Computed values

Compound & Space group & Case & Functional & Remark & Result \\
\hline
clean (0001) facet of Ru & - & bis(cyclopentadienyl)ruthenium adsorbed on a full inhibitor layer of acetylacetone (enol) (bound by Hacac → C5H7O2* + ½ H2; 2.5 per nm²), less one molecule per cell,, 1.57 nm² of surface per supercell & transition-state theory on optB88-vdW//r²SCAN+rVV10 & not checked against measurements; with estimated vibrations & Arrhenius activation energy of molecular desorption (250 °C) 0.76 eV; log10 of the rate constant of molecular desorption in s⁻¹ (150 °C) 7.2; log10 of the rate constant of molecular desorption in s⁻¹ (250 °C) 9.0; log10 of the rate constant of molecular desorption in s⁻¹ (350 °C) 10.1 \\
SiO₂ (amorphous, Si:OH = 6:1, model formula Si₃₆O₇₅H₆) & - & one HF molecule, transition state with closest guest–host pair H···O at 1.47 Å, in one cell's bottleneck, bounded by a ring of 11 Si plus 11 O and centred 1.67 Å from the nearest atom of the glass without the guest & r²SCAN+rVV10 & the glass is a bond-switching model & harmonic wavenumber of the guest with the glass held still (highest mode) 2680 cm-1; harmonic wavenumber of the guest with the glass held still (2nd highest mode) 1110 cm-1; harmonic wavenumber of the guest with the glass held still (3rd highest mode) 940 cm-1; harmonic wavenumber of the guest with the glass held still (4th highest mode) 360 cm-1; harmonic wavenumber of the guest with the glass held still (5th highest mode) 270 cm-1 \\
chlorine migration along a Σ5 [001](310) symmetric tilt grain boundary of bcc-Mo & - & - & r2SCAN & this method missed its lab check & activation energy including any defect formation (along [001]) 1.18 eV; activation energy including any defect formation (along [1-30]) 1.18 eV; activation energy in the easiest direction minus the bulk's -1.89 eV; activation energy in the easiest direction minus the bulk's, plus the segregation energy -3.69 eV \\
(101) surface of α-cristobalite SiO₂ with a single-silanol density of 4.9 nm⁻² & - & Mo atom (in C8H19MoN2; bonded to H and 2 N, and to O of the surface) of the adsorbed product of the step O-Mo(NtBu)2(NMe2)* → O-MoH(NtBu)2* + MeN=CH2 (earlier: Mo(NtBu)2(NMe2)2 binds at O-H and loses NMe2 as HNMe2), areal coverage of 0.61 per square nanometer & r²SCAN on r²SCAN+rVV10 geometries & the product may have lower forms & Bader charge of Mo (ground state) 2.15 e; Bader charge of Mo (with the core hole, counting its charge) 1.81 e; adsorbate's gain of Bader electrons with the core hole (which overstates the charge transfer) 0.25 \\
thermal ALD of Ir on Ir(111) from Ir(acac)3, then AlH3(N(CH3)3) & - & doses: 10 Pa for 2 s then 100 Pa for 10 s, with 5 s purges, acac: acetylacetonate & a mean-field microkinetic model on r²SCAN+rVV10//rev-vdW-DF2 (worse than guessing on published processes) & this model missed its lab check; the model has no sink for the precursor's carbon, so any that stays limits growth; no growth of Ir, with solid AlN favoured; that may be false, as this functional puts deposition too far uphill; not yet steady & net Ir growth per cycle (200 °C) 0.00 atoms/nm² \\
wurtzite BeO & P63mc & Zn on Be's site, neutral, 1e20 defects/cm³, averaged over directions & r²SCAN + T-matrix and Boltzmann transport & this method missed its lab check & lattice thermal conductivity at 200 K 218 W/(m K); lattice thermal conductivity at 400 K 139 W/(m K); lattice thermal conductivity at 600 K 97.0 W/(m K) \\
adsorbate-free Ru(0001) paired with hydroxylated monoclinic-phase ZrO₂(1̄11) bearing 4.5 bridging OH per square nanometre & - & initial uptake of tricarbonyl(trimethylenemethane)ruthenium after the inhibitor acetic acid (100 Pa; a full layer wherever it stays), precursor partial pressure 10 Pa & transition-state theory on rev-vdW-DF2//r²SCAN+rVV10 (no better than guessing on published processes) & this method missed its lab check on sticking probabilities; first steps on ideal surfaces, not a film's selectivity; this approach missed its lab check on selectivity; uptake on Ru(0001) is rough; uptake on ZrO2 may be too low & log10 of the uptake rate on Ru(0001) over that on ZrO2 (150 °C) -5.6; log10 of the uptake rate on Ru(0001) over that on ZrO2 (250 °C) -4.6; log10 of the uptake rate on Ru(0001) over that on ZrO2 (350 °C) -4.0 \\
monoclinic WO₃ & P2₁/c & Ga dopant on a W site (Ga_W) & HSE06 & this charge state isn't settled & distance from the Ga atom to its nearest neighbour, O (charge +2) 1.79 Å; displacement of the Ga atom from the lattice site (charge +2) 0.79 Å; distance from the Ga atom to its nearest neighbour, O (charge +1) 1.81 Å; displacement of the Ga atom from the lattice site (charge +1) 0.66 Å; distance from the Ga atom to its nearest neighbour, O (charge -3) 1.89 Å; displacement of the Ga atom from the lattice site (charge -3) 0.07 Å \\
polar orthorhombic (Pca21) HfO₂ with Mg on 3.12% of the cation sites and compensating vacancies on 1.56% of the O sites & - & (111)-oriented film at -3% epitaxial strain, biaxial, one Hf₃₁MgO₆₃ special quasirandom structure, uniform switching through the Pbcm phase, oxygen ions passing through the cation planes & r2SCAN & the same calculation in r2SCAN+rVV10 missed its lab check; real films switch at far lower fields & intrinsic coercive field from the path's steepest slope (forward) 16.3 MV/cm; intrinsic coercive field from the path's steepest slope (backward) 17.7 MV/cm \\
an isolated pair of neutral Ne and Br atoms & - & lowest electronic state found, relative to the separate atoms & scalar-relativistic CCSD(T) & not checked against measurements & interaction energy (0.45 Å apart) 972.7 eV; interaction energy (0.5 Å apart) 724.7 eV; interaction energy (0.6 Å apart) 425.8 eV; interaction energy (0.7 Å apart) 252.7 eV; interaction energy (0.8 Å apart) 149.4 eV; interaction energy (0.9 Å apart) 90.19 eV \\
amorphous In-Ga-Zn-O (In:Ga:Zn = 3:1:1) & - & H atom (neighbours Zn at 1.62 Å (which has 3 O), In at 2.00 Å (5 O); nearest O at 2.52 and 2.53 Å) at an O vacancy holding one H (charge -1; as H on metal; the missing O was bonded to 2 In and 1 Zn; nearest metals Ga at 1.1 Å, Zn at 1.8 Å, Zn at 2.0 Å, In at 3.3 Å and Zn at 3.4 Å) & HSE06 on r²SCAN geometries & such values missed their lab check, which had only other elements; a learned potential made the glass; it may ionize in a larger cell; metals trap two of the electrons, and in HSE06 such forms are almost never as stable as charge +1 & quadrupole coupling C_Q of ²H 0.057 MHz; field-gradient asymmetry η 0.40 \\
single Rh adatom on Rh(211) with O preadsorbed at 7.5 × 10¹⁴ atoms/cm² & - & slab area 1.07 × 10⁻¹⁴ cm² per cell & optB88-vdW//rev-vdW-DF2 & the same calculation in rev-vdW-DF2 missed its lab check on clean surfaces & formation energy (against Rh(s)) 0.64 eV; change in adsorption energy from the clean surface (positive if weaker) 0.26 eV \\
hydroxylated hexagonal La2O3(0001), with 10.0 OH per nm² & - & reaction O-H* + Ta(NtBu)(NEt2)3 → O-Ta(NtBu)(NEt2)2* + HNEt2 (first ligand exchange), 1.20 nm² cell & transition-state theory on HSE06-D3(BJ)//r²SCAN+rVV10 & r2SCAN+rVV10 missed its lab check on barriers; crowded by its periodic images & log10 of the rate constant of crossing the barrier in s⁻¹ (from the adsorbed state, 100 °C) 8.8; log10 of the rate constant of crossing the barrier in s⁻¹ (from the adsorbed state, 200 °C) 9.6; log10 of the rate constant of crossing the barrier in s⁻¹ (from the adsorbed state, 300 °C) 10.2; log10 of the rate constant of crossing the barrier in s⁻¹ (from the adsorbed state, 400 °C) 10.5 \\
near-interfacial H_i defect in an a-Al₂O₃/a-In₃GaZn₂O₈ stack & - & 0.5 Å from interface 1 in a-In₃GaZn₂O₈, bonded to 1 O for q = +1 and to 1 Ga + 1 Zn for q = -1 & HSE06 & one site in one model; one charge is only metastable; this method missed its lab check; includes rebonding & mass-weighted displacement ΔQ between the charge states (+1/-1) 9.9 amu^½ Å \\
gas-phase dissociative electron attachment e⁻ + InMe(OAc) → InMe⁻ + OAc & - & - & r²SCAN-D4//ωB97X-D3(BJ) & not checked against measurements & thermochemical threshold energy at 0 K 2.50 eV \\
adsorbed N atom on the bare (100) surface of copper & - & surface concentration 0.99E14 cm-2 & rev-vdW-DF2 & the same calculation in r2SCAN+rVV10 missed its lab check & adsorption energy (negative if bound) -4.71 eV; adsorption energy (against half a free N2 molecule) 0.45 eV \\
Nb3Te & Pm-3n & r2SCAN structure & LAK + Boltzmann transport with a constant mean free path & not checked against measurements & transverse orbital magnetoresistance Δρ/ρ (averaged over three axes, with field times mean free path at 100 T nm) 1.6 %; transverse orbital magnetoresistance Δρ/ρ (averaged over three axes, with field times mean free path at 1000 T nm) 33 %; longitudinal orbital magnetoresistance Δρ/ρ (averaged over three axes, with field times mean free path at 100 T nm) 0.30 %; longitudinal orbital magnetoresistance Δρ/ρ (averaged over three axes, with field times mean free path at 1000 T nm) 4.3 % \\
a 5-atom W cluster on fluorinated α-Al2O3(0001), with 15.3 bridging F per nm² & - & lowest form found, unreacted with the surface & PBEsol & the same calculation in r2SCAN+rVV10 missed its lab check; rests on an intact structure that is metastable against reacting with the surface & binding energy per atom against isolated adatoms (positive if bound) 4.88 eV; energy to detach one atom as an isolated adatom 7.01 eV; energy per atom relative to the bulk metal 4.26 eV; binding energy per atom against free atoms (positive if bound) 4.89 eV; energy to split into adsorbed clusters of 3 and 2 atoms 7.76 eV \\
one Cr atom on substrate-free monolayer 1H-MoSe₂ with a Mo-centred vacancy including three of its first-shell Se atoms (cut from the top face) & - & - & r²SCAN+rVV10 & not checked against measurements; leaving the opening costs more & barrier to pass through the sheet from where it lands (from above) 0.93 eV; barrier to pass through the sheet from where it lands (from below) 0.93 eV \\
gas-phase reaction NbCl4(OEt) → NbCl4 + OEt & - & - & r²SCAN-D4//PBE0-D3(BJ) & not checked against measurements & bond dissociation enthalpy at 298 K 322.0 kJ/mol \\
Sc–Ag pair (neutral atoms, isolated) & - & spin treatment: unrestricted, state: lowest found & scalar-relativistic MP2 & unlike r2SCAN's & net number of unpaired spins (1.8 Å apart) 0.00; net number of unpaired spins (2 Å apart) 0.00; net number of unpaired spins (2.2 Å apart) 0.00; net number of unpaired spins (2.4 Å apart) 0.00 \\
gas-phase dissociative ionization e⁻ + GeCl(OMe) → GeCl⁺ + OCH3 + 2 e⁻ & - & - & B2GP-PLYP-D3(BJ)//ωB97X-D3(BJ) & not checked against measurements & thermochemical threshold energy at 0 K 11.32 eV \\
clean Co(0001) single-crystal surface & - & ordered monolayer of the amine C6H7N (R-NH2 → RNH2*, R = phenyl), packing density 4.76 molecules/nm², 2 per supercell & BEEF-vdW on rev-vdW-DF2 geometries & not checked against measurements; uncertain by about 0.2 μB & change in the ferromagnetic slab's spin moment on coating -0.2 μB per molecule \\
low-density a-InGaZnO₄ (ρ = 4.75 g/cm³) & - & O vacancy (charge +1; the missing O was bonded to 1 In and 2 Ga; nearest metals In at 1.8 Å, Ga at 1.8 Å, Ga at 2.8 Å, Ga at 3.2 Å and Zn at 3.6 Å) & LAK on r²SCAN geometries & not checked against measurements; a learned potential made the glass; this form is never the stable one in HSE06 & standard deviation of the whole ESR pattern from In, Ga and H hyperfine splittings 140.6 mT; standard deviation of the whole ESR pattern from In, Ga and H hyperfine splittings (without the nucleus that adds most) 55.1 mT; participation ratio of the spin (as a share of a cell of about 170 atoms) 0.051 \\